Simulation summary

We ran LDA on HfZrPtTe6 in P3m1 and found that its mean atomic volume is 26.4 Å3/atom.